First-principles data

Formula  Functional  d_reactant(Sn-As), leaving ligand [Å]  Total bond order to the leaving ligand (Wiberg-Mayer analysis)  Inverse compliance constant of the breaking bond [N/m]  Q_Bader(L), L = leaving ligand, reactant geometry [e]  De (frozen fragment geometries) [kJ/mol]
the gas-phase reaction SnH2(AsH3) → SnH2 + AsH3  PBE0-D3(BJ)  2.784  0.61  55  0.12  74